Computed values

Crystal  Symmetry  Functional  Enthalpy of formation [eV/atom]
orthorhombic Ba$_4$SrPt  Cmcm  r2SCAN  -0.36